MACE-MPA-0 (machine-learned potential) predicts that Ta3PdNi2 (space group P4/mmm) has a stiffness matrix element C44 of 91.37 GPa, a νH of 0.366, a speed of sound (longitudinal, polycrystalline) of 4.414 km s⁻¹, a polycrystalline transverse sound velocity of 2.027 km s⁻¹ and a Debye temperature from elastic constants of 275.9 K.